the gas-phase reaction TaF4(NHMe) → TaHF4 + HN=CH2 | transition-state theory on PBE0-D3(BJ) (remark: not checked against measurements; the saddle lies below the separated products) | log10 k∞ (s⁻¹) at 200 °C: -10.0 | log10 k∞ (s⁻¹) at 300 °C: -6.0 | log10 k∞ (s⁻¹) at 400 °C: -3.2